Calculated properties

dried amorphous SiO2 substrate with exposed, strained silicon sites and 1.4 × 10¹⁴ free OH groups per cm², O atom (in C3H9HfO3; bonded to C and Hf, and to Si of the surface) of reacted Hf(OMe)4 (split into C3H9HfO3 (on O and Si) and CH3O (on Si)), at a coverage of 0.69/nm² by PBEsol ΔSCF on r2SCAN+rVV10 geometries (remark: its lab check passed, but had no case like this; one small patch, and a learned potential made the glass; the surface is metastable, as it has a lower form; other products may be lower) => O 1s binding energy (referenced to the vacuum level of the adsorbate-free surface, calibrated to one measured line) 539.13 eV, O 1s BE shift from the substrate signal 0.95 eV
the reaction HF* → F* + H* on Ir(211) by r2SCAN+rVV10//rev-vdW-DF2 (remark: not checked against measurements) => reaction energy with each species adsorbed separately -1.05 eV
solid LaF3 in P-3c1, etch reaction LaF3(s) + CH3COOH(g) → LaF2(CH3COO)(g) + HF(g) by HSE06-D3(BJ)//r2SCAN+rVV10 (remark: only r2SCAN+rVV10 has a lab check's verdict) => overall reaction energy per atom removed 4.16 eV
4H-SiC(000-1) that is otherwise covered with H, reaction Al(CH3)3(g) → Al(CH3)2* + CH3* (dissociative adsorption) at two neighbouring top atoms (bare C and bare C), 0.98 nm² slab cell by r2SCAN+rVV10 => zero-point vibrational energy (ZPVE) correction to the adsorption energy of the reactant before it reacts 0.00 eV, ZPE contribution to the overall reaction energy, from the separated reactants to the product 0.17 eV
Ru(0001), with a quarter layer of O in hcp hollows (2×2), C atom (bonded to 3 H and N; one of 8 alike) of intact adsorbed Mo(NMe2)4, coverage 0.99 per nm² by PBEsol ΔSCF on r2SCAN+rVV10 geometries (remark: its lab check passed, but had no case like this; partly dissociated, with a bond stretched by over 18%) => Fermi-referenced C 1s XPS binding energy calibrated to a single measured peak 284.90 eV
dissociation of gaseous C2H3⁻ into CH2⁻ and CH, parent molecule: vinyl radical by ωB97M-V//ωB97X-D3(BJ) (remark: not checked against measurements) => dissociation energy D_0 7.10 eV
amorphous InGaZnO4 of low density (4.75 g/cm³), Ga atom (bonded to 4 O; 3.48 Å from the defect) at interstitial H (charge -1; as a hydroxyl; nearest metals Zn at 2.4 Å, In at 2.6 Å, In at 2.6 Å, In at 2.9 Å and Zn at 3.2 Å) by LAK on r2SCAN geometries (remark: such values missed their lab check; a learned potential made the glass; it may ionize in a larger cell; metals trap two of the electrons, and in HSE06 such forms are almost never as stable as charge +1) => ⁷¹Ga quadrupole coupling constant (C_Q) 7.5 MHz
gas-phase reaction MoH2Cp2 + SiH3OH → MoH(OSiH3)Cp2 + H2, second reactant: a molecular model of a lone silanol, in its smallest model; surface modeled: silica by transition-state theory with Eckart tunneling on ωB97M-V//ωB97X-D3(BJ) (remark: not checked against measurements) => base-10 logarithm of the limiting high-pressure rate constant k∞ in cm³ molecule⁻¹ s⁻¹ at 100 °C -39.7, base-10 logarithm of the limiting high-pressure rate constant k∞ in cm³ molecule⁻¹ s⁻¹ at 200 °C -34.4, base-10 logarithm of the limiting high-pressure rate constant k∞ in cm³ molecule⁻¹ s⁻¹ at 300 °C -30.8, base-10 logarithm of the limiting high-pressure rate constant k∞ in cm³ molecule⁻¹ s⁻¹ at 400 °C -28.3
Cu/Mo(2 ML)/W(110) (single adatom, pseudomorphic film) by r2SCAN+rVV10 (remark: the added element's arrangement is assumed) => closest Mo separation at the diffusion saddle point (lowest-barrier hop) 2.48 angstrom, height above the topmost atom of the clean surface at the saddle point of the lowest-barrier hop 2.01 angstrom, Bader charge at the saddle point of the lowest-barrier hop -0.24 e, adatom spin moment magnitude (Hirshfeld) at the lowest-barrier hopping saddle point 0.00 μB
amorphous Al2O3 with a surface OH density of 7.2 nm⁻², band of the antisymmetric Si-C stretch of CH3 bonded to Si (mixed with the rock of CH3 bonded to Si; 2 modes per cell) at the reacting site after the step O-H* + SiMe3(NMe2) → O-SiMe3* + HNMe2, lateral cell size 1.1 nm² by PBEsol (remark: such values missed their lab check in r2SCAN+rVV10; one small patch, and a learned potential made the glass; the product may have lower forms) => harmonic freq. (intensity-weighted avg.) 657 1/cm
bare Cu(111), reaction Ru(tmm)(CO)3 → Ru(tmm)(CO)2* + CO* (Ru(tmm)(CO)3 = tricarbonyl(trimethylenemethane)ruthenium) at a full inhibitor layer of CF3COOH (bound by CF3COOH → C2O2F3* + ½ H2; 6.1 per nm²), less one molecule per cell,, 1.48 nm² cell, gas at 10 Pa by transition-state theory on r2SCAN+rVV10 (remark: not checked against measurements; a surface atom is drawn up, over an unknown barrier; an unconfirmed saddle; the inhibitors move aside, over an unknown barrier; with estimated vibrations) => log10 of the prefactor of the reaction from the adsorbed state in s⁻¹ at 250 °C 13.0, decadic logarithm of the rate coefficient in s⁻¹ for reaction out of the adsorbed state at 250 °C -7.9
isolated Pd⁰–Pd⁰ atom pair, collision treated classically, repulsive wall only, lowest state found, as a function of relative translational energy by scalar-relativistic MP2 (remark: not checked against measurements) => diffusion cross section at 100 eV 4.91 Å², diffusion cross section at 300 eV 3.18 Å², diffusion cross section at 1000 eV 1.83 Å², diffusion cross section at 3000 eV 1.02 Å²